compound  space group  case  method  result
Sr₂PtCuAs₂  P-6m2  -  PET-MAD-S 1.6 (machine-learned potential)  volume 23.2 Å³ per atom
IrRh₅Ni₃  P31m  -  AM05  enthalpy of formation 0.04 eV per atom
AlBN₂  Pc  -  DD-r2SCANH  calculated band gap 4.66 eV
Ti₃W  Pm-3n  -  DFT-LDA  calculated band gap 0.00 eV
BeMgZn₂Te₄  P-42m  -  MACE-MPA-0 (machine-learned potential)  isotropic aggregate VS 2.026 km/s; elastic Debye temperature θD 219.6 K
VPt  Pm-3m  -  DFT-LDA  density of states within about 0.2 eV of the Fermi energy 1.969 states/eV per atom; average electron speed at the Fermi level 2.958 10⁵ m/s; spin polarization near the Fermi level 32.91 %; maximum local spin moment 1.223 μB
BaPt₂As  I-42d  -3% uniaxial strain along [110]  HISS  volume 27.4 Å³ per atom
AuPbBi  P3m1  on the lattice of AuSnBi  WC  density of states within about 0.2 eV of the Fermi energy 0.471 states/eV per atom; average electron speed at the Fermi level 10.87 10⁵ m/s
WSe₃  Im-3  -2% biaxial strain in the (001) plane  HISS  volume 21.5 Å³ per atom
Ba₂AuCuAl₆  R-3m  -  OFR2  density of states within about 0.2 eV of the Fermi energy 0.341 states/eV per atom
Mg₂Al₂Te₄Se  P-3m1  -1% uniaxial strain along [1-100]  HSE06+D3  calculated band gap 1.45 eV
TaPtS3Se  P3m1  -  r2SCAN+SOC  density of states within about 0.2 eV of the Fermi energy 0.342 states/eV per atom
HfOsIrAl  F-43m  -  vdW-DF  volume 16.2 Å³ per atom
Ga2Al3P5  Imm2  -  DFT-LDA  calculated band gap 1.41 eV
HfPdCuIn  F-43m  +1.5% biaxial strain in the (110) plane  DFT (PBEsol)  density of states within about 0.2 eV of the Fermi energy 0.396 states/eV per atom; average electron speed at the Fermi level 5.068 10⁵ m/s; strain energy 5.037 meV atom⁻¹; average of the two in-plane principal stresses (tension taken as positive) 3.257 GPa
HfPtCuIn  F-43m  -  DFT-LDA  volume 16.2 Å³ per atom